formula	symmetry	method	result
YSc2Ag	P4mm	r²SCAN	imaginary part of the dielectric constant due to interband transitions at 0.5 eV 51; imaginary part of the dielectric constant due to interband transitions at 0.75 eV 34; imaginary part of the dielectric constant due to interband transitions at 1 eV 29; imaginary part of the dielectric constant due to interband transitions at 1.25 eV 24; imaginary part of the dielectric constant due to interband transitions at 1.5 eV 21; imaginary part of the dielectric constant due to interband transitions at 2 eV 13
TmTiGe	P4/nmm	r²SCAN	imaginary part of the dielectric constant due to interband transitions at 3 eV 12; imaginary part of the dielectric constant due to interband transitions at 5 eV 8.0